DFT results

## C (Fd-3m), In on C's site, in its lowest form at each charge
r2SCAN meta-GGA results
algebraically smallest eigenvalue of Pij, the elastic dipole tensor, in the +1 charge state with EF at the valence-band edge (positive if the crystal expands): 41.7 eV
middle eigenvalue of the elastic dipole tensor, charge state +1, EF at the valence band maximum (positive for lattice expansion): 42.1 eV
largest principal value of the elastic dipole tensor in charge state +1 with the Fermi level at the VBM (positive for lattice expansion): 53.1 eV

## β-Ga2O3 (C2/m), interstitial Al, in the lowest form on its migration path
r2SCAN meta-GGA results
remark: a rival form or path lies close; not checked against measurements
algebraically smallest eigenvalue of Pij, the elastic dipole tensor, in the +3 charge state with EF at the valence-band edge (positive if the crystal expands): 6.3 eV
middle eigenvalue of the elastic dipole tensor, charge state +3, EF at the valence band maximum (positive for lattice expansion): 14.2 eV
largest principal value of the elastic dipole tensor in charge state +3 with the Fermi level at the VBM (positive for lattice expansion): 20.3 eV

## diamond cubic Si, interstitial arsenic atom, in its lowest form at each charge
DD-r2SCAN results
lowest principal value of the force dipole tensor at defect charge q = 0 (positive when it dilates the crystal): 3.8 eV
intermediate eigenvalue of the elastic dipole tensor in charge state 0 (positive for lattice expansion): 8.1 eV
P1 in the 0 charge state (elastic dipole principal values ordered P1 ≥ P2 ≥ P3, positive for dilatation of the crystal): 24.7 eV

## c-BN, zinc-for-boron substitution, in its lowest form at each charge
DD-r2SCAN results
remark: not checked against measurements
lowest principal value of the force dipole tensor at defect charge q = 0 (positive when it dilates the crystal): 18.6 eV
intermediate eigenvalue of the elastic dipole tensor in charge state 0 (positive for lattice expansion): 27.3 eV
P1 in the 0 charge state (elastic dipole principal values ordered P1 ≥ P2 ≥ P3, positive for dilatation of the crystal): 27.3 eV

## B20 CoSi, phosphorus-for-cobalt substitution
RPBE results
remark: not checked against measurements
algebraically smallest eigenvalue of Pij, the elastic dipole tensor (positive if the crystal expands): 5.0 eV
middle principal value of the elastic dipole tensor Pij (positive = expands the crystal): 9.6 eV
elastic dipole tensor, max. principal value (> 0 for expansion): 16.7 eV

## polar orthorhombic HfO2 (Pca21), fluorine-for-oxygen substitution next to a fluorine-for-oxygen substitution, in its lowest form at each charge
DD-r2SCAN results
remark: the pair may not be bound; not checked against measurements
algebraically smallest eigenvalue of Pij, the elastic dipole tensor, in the +2 charge state with EF at the valence-band edge (positive if the crystal expands): -4.0 eV
middle eigenvalue of the elastic dipole tensor, charge state +2, EF at the valence band maximum (positive for lattice expansion): 1.4 eV
largest principal value of the elastic dipole tensor in charge state +2 with the Fermi level at the VBM (positive for lattice expansion): 7.1 eV

## ordered Hf0.5Zr0.5O2 (Pc), interstitial oxygen next to interstitial oxygen, an ordered alloy, in its lowest form at each charge
r2SCAN meta-GGA results
remark: not checked against measurements
lowest principal value of the force dipole tensor at defect charge q = 0 (positive when it dilates the crystal): 11.4 eV
intermediate eigenvalue of the elastic dipole tensor in charge state 0 (positive for lattice expansion): 11.9 eV
P1 in the 0 charge state (elastic dipole principal values ordered P1 ≥ P2 ≥ P3, positive for dilatation of the crystal): 25.6 eV

## alpha-W, interstitial oxygen atom, in the lowest form on its migration path
RPBE results
remark: the same calculation in PBEsol missed its lab check
algebraically smallest eigenvalue of Pij, the elastic dipole tensor (positive if the crystal expands): 17.5 eV
middle principal value of the elastic dipole tensor Pij (positive = expands the crystal): 18.4 eV
elastic dipole tensor, max. principal value (> 0 for expansion): 18.4 eV

## ZnGaInO4 (P2/m), scandium-for-gallium substitution, with its cations ordered, in its lowest form at each charge
r2SCAN meta-GGA results
remark: not checked against measurements
lowest principal value of the force dipole tensor at defect charge q = 0 (positive when it dilates the crystal): 5.1 eV
intermediate eigenvalue of the elastic dipole tensor in charge state 0 (positive for lattice expansion): 7.0 eV
P1 in the 0 charge state (elastic dipole principal values ordered P1 ≥ P2 ≥ P3, positive for dilatation of the crystal): 7.2 eV

## 4H-SiC, boron-for-silicon substitution next to a boron-for-silicon substitution, in its lowest form at each charge
HSE06 hybrid DFT results
remark: the pair may not be bound; not checked against measurements
algebraically smallest eigenvalue of Pij, the elastic dipole tensor, in the -2 charge state with EF at the valence-band edge (positive if the crystal expands): -20.6 eV
middle eigenvalue of the elastic dipole tensor, charge state -2, EF at the valence band maximum (positive for lattice expansion): -20.2 eV
largest principal value of the elastic dipole tensor in charge state -2 with the Fermi level at the VBM (positive for lattice expansion): -11.8 eV

## α-quartz SiO2 (P3221), C on O's site next to interstitial F, in its lowest form at each charge
DD-r2SCAN results
remark: not checked against measurements
algebraically smallest eigenvalue of Pij, the elastic dipole tensor, in the -1 charge state with EF at the valence-band edge (positive if the crystal expands): 0.6 eV
middle eigenvalue of the elastic dipole tensor, charge state -1, EF at the valence band maximum (positive for lattice expansion): 2.8 eV
largest principal value of the elastic dipole tensor in charge state -1 with the Fermi level at the VBM (positive for lattice expansion): 9.6 eV

## 2H-AlN, nitrogen vacancy, in its lowest form at each charge
DD-r2SCAN results
remark: not checked against measurements
algebraically smallest eigenvalue of Pij, the elastic dipole tensor, in the +1 charge state with EF at the valence-band edge (positive if the crystal expands): -3.7 eV
middle eigenvalue of the elastic dipole tensor, charge state +1, EF at the valence band maximum (positive for lattice expansion): -3.7 eV
largest principal value of the elastic dipole tensor in charge state +1 with the Fermi level at the VBM (positive for lattice expansion): 4.8 eV

## wurtzite ZnO (P63mc), Ru on Zn's site, in its lowest form at each charge
HSE06 hybrid DFT results
remark: not checked against measurements
lowest principal value of the force dipole tensor at defect charge q = 0 (positive when it dilates the crystal): 5.0 eV
intermediate eigenvalue of the elastic dipole tensor in charge state 0 (positive for lattice expansion): 5.3 eV
P1 in the 0 charge state (elastic dipole principal values ordered P1 ≥ P2 ≥ P3, positive for dilatation of the crystal): 7.2 eV

## beta-Si3N4, interstitial hydrogen atom next to a nitrogen vacancy, in its lowest form at each charge
HSE06 hybrid DFT results
remark: not checked against measurements
algebraically smallest eigenvalue of Pij, the elastic dipole tensor, in the +2 charge state with EF at the valence-band edge (positive if the crystal expands): -0.6 eV
middle eigenvalue of the elastic dipole tensor, charge state +2, EF at the valence band maximum (positive for lattice expansion): 5.6 eV
largest principal value of the elastic dipole tensor in charge state +2 with the Fermi level at the VBM (positive for lattice expansion): 9.5 eV

## wurtzite BeO, boron-for-beryllium substitution, in its lowest form at each charge
DD-r2SCAN results
remark: not checked against measurements
algebraically smallest eigenvalue of Pij, the elastic dipole tensor, in the -3 charge state with EF at the valence-band edge (positive if the crystal expands): 13.6 eV
middle eigenvalue of the elastic dipole tensor, charge state -3, EF at the valence band maximum (positive for lattice expansion): 27.6 eV
largest principal value of the elastic dipole tensor in charge state -3 with the Fermi level at the VBM (positive for lattice expansion): 47.4 eV

## wurtzite GaN, interstitial hydrogen atom, in its lowest form at each charge
r2SCAN meta-GGA results
remark: not checked against measurements
algebraically smallest eigenvalue of Pij, the elastic dipole tensor, in the -1 charge state with EF at the valence-band edge (positive if the crystal expands): 2.5 eV
middle eigenvalue of the elastic dipole tensor, charge state -1, EF at the valence band maximum (positive for lattice expansion): 2.5 eV
largest principal value of the elastic dipole tensor in charge state -1 with the Fermi level at the VBM (positive for lattice expansion): 9.1 eV

## zinc-blende Si0.5Ge0.5 (F-43m), antimony-for-silicon substitution next to a phosphorus-for-germanium substitution, an ordered alloy, in its lowest form at each charge
HSE06 hybrid DFT results
remark: not checked against measurements
lowest principal value of the force dipole tensor at defect charge q = 0 (positive when it dilates the crystal): 1.1 eV
intermediate eigenvalue of the elastic dipole tensor in charge state 0 (positive for lattice expansion): 1.1 eV
P1 in the 0 charge state (elastic dipole principal values ordered P1 ≥ P2 ≥ P3, positive for dilatation of the crystal): 11.3 eV

## Au (Fm-3m), single vacancy next to a substitutional ruthenium atom, in the lowest form on its migration path
RPBE results
remark: a rival form or path lies close; the same calculation in PBEsol missed its lab check
algebraically smallest eigenvalue of Pij, the elastic dipole tensor (positive if the crystal expands): -9.1 eV
middle principal value of the elastic dipole tensor Pij (positive = expands the crystal): -8.9 eV
elastic dipole tensor, max. principal value (> 0 for expansion): -8.9 eV

## MgO (Fm-3m), B on Mg's site next to F on O's site, in its lowest form at each charge
r2SCAN meta-GGA results
remark: not checked against measurements
lowest principal value of the force dipole tensor at defect charge q = 0 (positive when it dilates the crystal): -1.6 eV
intermediate eigenvalue of the elastic dipole tensor in charge state 0 (positive for lattice expansion): 11.1 eV
P1 in the 0 charge state (elastic dipole principal values ordered P1 ≥ P2 ≥ P3, positive for dilatation of the crystal): 21.4 eV

## sinoite (Si2N2O), nitrogen antisite on the oxygen site, in its lowest form at each charge
HSE06 hybrid DFT results
remark: the supercell may bias an open shell's anisotropy; not checked against measurements
algebraically smallest eigenvalue of Pij, the elastic dipole tensor, in the +1 charge state with EF at the valence-band edge (positive if the crystal expands): 0.3 eV
middle eigenvalue of the elastic dipole tensor, charge state +1, EF at the valence band maximum (positive for lattice expansion): 1.5 eV
largest principal value of the elastic dipole tensor in charge state +1 with the Fermi level at the VBM (positive for lattice expansion): 3.5 eV

## bixbyite In2O3 (Ia-3), indium vacancy next to a zirconium-for-indium substitution, in the lowest form on its migration path
DFT (PBEsol) results
remark: a rival form or path lies close; not checked against measurements
algebraically smallest eigenvalue of Pij, the elastic dipole tensor, in the -2 charge state with EF at the valence-band edge (positive if the crystal expands): 1.7 eV
middle eigenvalue of the elastic dipole tensor, charge state -2, EF at the valence band maximum (positive for lattice expansion): 2.8 eV
largest principal value of the elastic dipole tensor in charge state -2 with the Fermi level at the VBM (positive for lattice expansion): 6.9 eV

## alpha-CaF2, fluorine vacancy next to a chlorine-for-fluorine substitution, in the lowest form on its migration path
DFT (PBEsol) results
remark: not checked against measurements
algebraically smallest eigenvalue of Pij, the elastic dipole tensor, in the +1 charge state with EF at the valence-band edge (positive if the crystal expands): 5.8 eV
middle eigenvalue of the elastic dipole tensor, charge state +1, EF at the valence band maximum (positive for lattice expansion): 6.1 eV
largest principal value of the elastic dipole tensor in charge state +1 with the Fermi level at the VBM (positive for lattice expansion): 12.9 eV

## HfSiO4 (I41/amd), interstitial hydrogen atom, in its lowest form at each charge
DD-r2SCAN results
remark: not checked against measurements
algebraically smallest eigenvalue of Pij, the elastic dipole tensor, in the -1 charge state with EF at the valence-band edge (positive if the crystal expands): -3.0 eV
middle eigenvalue of the elastic dipole tensor, charge state -1, EF at the valence band maximum (positive for lattice expansion): 4.5 eV
largest principal value of the elastic dipole tensor in charge state -1 with the Fermi level at the VBM (positive for lattice expansion): 14.0 eV

## m-ZrO2, gold-for-zirconium substitution, in its lowest form at each charge
HSE06 hybrid DFT results
remark: not checked against measurements
algebraically smallest eigenvalue of Pij, the elastic dipole tensor, in the -1 charge state with EF at the valence-band edge (positive if the crystal expands): 0.5 eV
middle eigenvalue of the elastic dipole tensor, charge state -1, EF at the valence band maximum (positive for lattice expansion): 6.1 eV
largest principal value of the elastic dipole tensor in charge state -1 with the Fermi level at the VBM (positive for lattice expansion): 12.5 eV

## C54 TiSi2 (Fddd), boron-for-silicon substitution
DFT (PBEsol) results
remark: not checked against measurements
algebraically smallest eigenvalue of Pij, the elastic dipole tensor (positive if the crystal expands): -7.5 eV
middle principal value of the elastic dipole tensor Pij (positive = expands the crystal): -5.0 eV
elastic dipole tensor, max. principal value (> 0 for expansion): -4.6 eV

## α-Al2O3 (R-3c), interstitial oxygen next to a chlorine-for-oxygen substitution, in its lowest form at each charge
r2SCAN meta-GGA results
remark: not checked against measurements
algebraically smallest eigenvalue of Pij, the elastic dipole tensor, in the +1 charge state with EF at the valence-band edge (positive if the crystal expands): 22.9 eV
middle eigenvalue of the elastic dipole tensor, charge state +1, EF at the valence band maximum (positive for lattice expansion): 37.8 eV
largest principal value of the elastic dipole tensor in charge state +1 with the Fermi level at the VBM (positive for lattice expansion): 43.1 eV

## L12 ScAl3, manganese-for-aluminum substitution
DFT (PBEsol) results
remark: not checked against measurements
algebraically smallest eigenvalue of Pij, the elastic dipole tensor (positive if the crystal expands): -1.4 eV
middle principal value of the elastic dipole tensor Pij (positive = expands the crystal): -1.4 eV
elastic dipole tensor, max. principal value (> 0 for expansion): -1.0 eV